First-principles data

formula, case, theory, remark, reactive adsorption energy E_ads vs. gas-phase adsorbate (more negative = stronger binding) [eV]
HF adsorbed on bare rutile-phase TiO2(110), "coverage 0.87 per nm², reacted: split into F (on Ti) and H (on O), 1 F-H bond opened", ωB97M-V//r²SCAN+rVV10, not checked against measurements; depends on the slab's thickness, -1.75
adsorbed ClF3 on Si(111):H with every surface Si site bearing one H, "coverage 0.87 per nm², reacted: split into FCl (unbound) and 2 × F (on Si), 2 Cl-F bonds opened", HSE06-D3//r²SCAN+rVV10, not checked against measurements; other products may be lower, -6.19
MeCHO adsorbed on amorphous SiO2 with 4.1 F per nm², "coverage 0.69 per nm², reacted: its O on 1 Si, 1 of its C on 1 O, inserted into a surface bond, and in the surface 1 Si-O bond opened", r²SCAN+rVV10, "not checked against measurements; one small patch, and a learned potential made the glass; the surface is metastable, as it has a lower form; other products may be lower", -1.12
ClF3 on fluorinated m-HfO2(001) (7.6 bridging F/nm²), "coverage 0.95 per nm², reacted: split into F2Cl (on O) and F (on Hf), 1 Cl-F bond opened", ωB97M-V//r²SCAN+rVV10, "not checked against measurements; one of several forms of this termination; the surface is metastable, as it has a lower form; other products may be lower", -1.72
"AlMe3 adsorbed on Ru(0001), with a quarter layer of O in hcp hollows (2×2)", "coverage 0.99 per nm², reacted: split into AlC2H6 (on O and Ru) and CH3 (on Ru), 1 Al-C bond opened", r²SCAN+rVV10, "not checked against measurements; counts from the monomer, though the vapour can be largely dimers; other products may be lower", -2.34
ClF3 on Ta-ended bare θ-TaN(0001), "coverage 1.12 per nm², reacted: split into Cl (on Ta) and 3 × F (on Ta), 3 Cl-F bonds opened", rev-vdW-DF2, "the same calculation in r2SCAN+rVV10 missed its lab check; the surface is metastable, as it has a lower form", -15.67
"SiCl4 adsorbed on hydroxylated wurtzite ZnO(0001), with 5.6 bridging OH per nm²", "coverage 0.92 per nm², reacted: split into SiCl3 (on O) and Cl (on Zn), 1 Si-Cl bond opened", RPBE-D3//r²SCAN+rVV10, not checked against measurements; the slab has an unscreened polarization field; other products may be lower, -3.33
BCl3 adsorbed on the clean Mo(110) surface, "coverage 0.89 per nm², reacted: split into BCl (on Mo) and 2 × Cl (on Mo), 2 B-Cl bonds opened", rev-vdW-DF2, the same calculation in r2SCAN+rVV10 missed its lab check; other products may be lower, -4.41
Sn(tBu)(NMe2)3 adsorbed on bare Cu(111), "coverage 0.67 per nm², reacted: split into SnC8H21N2 (on Cu) and C2H6N (on Cu), 1 Sn-N and 1 C-H bonds opened and 1 N-H bond formed", r²SCAN+rVV10, this method missed its lab check; other products may be lower, -2.86
"Hf(NEt2)4 adsorbed on TiN(111), with a full layer of O in the places of the next N, and H on one O in three", "coverage 0.62 per nm², reacted: HfC16H42N4 (with H2 from the surface, on O)", rev-vdW-DF2, not checked against measurements; an idealized termination; other products may be lower, -2.33
"Ga2Cl6 bound to hydroxylated α-Al2O3(0001), areal density of bridging OH 15.3/nm²", "coverage 0.73 per nm², reacted: split into 2 × GaCl3 (on O), 2 Ga-Cl bonds opened", ωB97M-V//r²SCAN+rVV10, not checked against measurements; other products may be lower, -2.83